Simulation summary

PBEsol predicts that monoclinic FeNi2Se4 (space group C2/m) (ferromagnetic alignment) has a density of states within about 0.4 eV of the Fermi level of 0.786 states/eV per atom, a spin polarisation near the Fermi level of -14.31 % and a largest spin moment on one atom of 0.660 μB. GAM predicts that monoclinic B2MoV (space group Cm) has a density of states within about 0.4 eV of the Fermi level of 0.449 states/eV per atom. HSE06 gives ScAuAl (space group P-62c) (-1.6% biaxial strain in the (10-10) plane) a density of states within about 0.4 eV of the Fermi level of 0.307 states/eV per atom and a mean in-plane stress, positive in tension of -2.546 GPa. optB88-vdW gives orthorhombic Lu2SiZn3 (space group Fmmm) a density of states within about 0.4 eV of the Fermi level of 0.491 states/eV per atom. HSE06 gives LiNbIrAl (space group P4/nmm) a density of states within about 0.4 eV of the Fermi level of 0.260 states/eV per atom. HSE12s gives triclinic Cu4NbTi4W3 (space group P-1) a density of states within about 0.4 eV of the Fermi level of 0.536 states/eV per atom. PBEsol predicts that HfTi5Fe4Cu2 (space group I4/mmm) has a density of states within about 0.4 eV of the Fermi level of 0.818 states/eV per atom. r2SCAN predicts that full-Heusler Co2GeTi has a density of states within about 0.4 eV of the Fermi level of 0.217 states/eV per atom, a spin polarisation near the Fermi level of 93.92 % and a largest spin moment on one atom of 1.181 μB. r2SCAN predicts that trigonal Ca3HfO9Sc2 (space group P-3m1) has a density of states within about 0.4 eV of the Fermi level of 0.706 states/eV per atom. HSE06 gives rhombohedral Cu3Ge6LiNa2 (space group R32) a density of states within about 0.4 eV of the Fermi level of 0.197 states/eV per atom. r2SCAN predicts that TlSe-type In0.5Ga0.5Se (relaxed from I4cm) has a density of states within about 0.4 eV of the Fermi level of 0.123 states/eV per atom and an energy relative to the I4/mcm structure of -46.94 meV/atom. OFR2 gives rhombohedral Hf6NO (space group R-3) a density of states within about 0.4 eV of the Fermi level of 0.523 states/eV per atom. r2SCAN predicts that orthorhombic Nb3Pd4Si4 (space group Immm) has a density of states within about 0.4 eV of the Fermi level of 0.536 states/eV per atom, a shear modulus (Hill average) of 69.24 GPa, a Young's modulus (Hill average) of 185.0 GPa, a Poisson's ratio (Hill average) of 0.336, a longitudinal speed of sound in a polycrystal of 5.885 km/s and a transverse speed of sound in a polycrystal of 2.926 km/s. OFR2 gives Ni2Cu7Sn3 (space group P3m1) (at 20 GPa) a density of states within about 0.4 eV of the Fermi level of 0.290 states/eV per atom. LDA predicts that monoclinic Fe2Ir3 (space group C2/m) (ferromagnetic alignment) has a density of states within about 0.4 eV of the Fermi level of 1.283 states/eV per atom, a spin polarisation near the Fermi level of 4.05 % and a largest spin moment on one atom of 1.860 μB. OFR2 gives CaVS3 (space group Pnma) a density of states within about 0.4 eV of the Fermi level of 0.486 states/eV per atom, a spin polarisation near the Fermi level of 94.86 % and a largest spin moment on one atom of 1.247 μB. rVV10 predicts that rhombohedral Pt2S6V (space group R-3) (FM) has a density of states within about 0.4 eV of the Fermi level of 0.469 states/eV per atom, a spin polarisation near the Fermi level of 76.01 % and a largest spin moment on one atom of 1.204 μB. PBEsol gives Au3InSb2 (space group Cmcm) (-1% uniaxial strain along [100]) a density of states within about 0.4 eV of the Fermi level of 0.368 states/eV per atom, an energy relative to the unstrained cell of 0.360 meV/atom and a uniaxial stress, positive in tension of -0.391 GPa. PBEsol gives Fe2Ni9As (space group P4/mmm) (at 7.5 GPa) a density of states within about 0.4 eV of the Fermi level of 0.889 states/eV per atom, a spin polarisation near the Fermi level of -45.23 %, a largest spin moment on one atom of 2.823 μB, a magnetocrystalline anisotropy (positive for an easy axis) of 0.006 meV/atom, a magnetocrystalline anisotropy per volume (positive for an easy axis) of 0.087 MJ/m³ and an orbital moment of the most magnetic element of 0.051 μB. rev-vdW-DF2 predicts that trigonal S4SeSn4Te3 (space group P3m1) has a density of states within about 0.4 eV of the Fermi level of 0.378 states/eV per atom. r2SCAN gives orthorhombic AlCa8CdHg6 (space group Cmmm) a density of states within about 0.4 eV of the Fermi level of 0.556 states/eV per atom. WC predicts that rhombohedral Bi6FeO12 (space group R-3) has a density of states within about 0.4 eV of the Fermi level of 0.477 states/eV per atom, a spin polarisation near the Fermi level of 17.20 % and a largest spin moment on one atom of 2.283 μB. HSE03 gives TiNbW2Al12 (space group Pmmm) (+1.5% uniaxial strain along [100], other dimensions held) a density of states within about 0.4 eV of the Fermi level of 0.275 states/eV per atom. PBEsol predicts that rhombohedral B5Ga2N6P (space group R3m) (+1% biaxial strain parallel to (0001)) has a density of states within about 0.4 eV of the Fermi level of 0.043 states/eV per atom, an energy relative to the unstrained cell of 2.278 meV/atom and a mean in-plane stress, positive in tension of 4.876 GPa.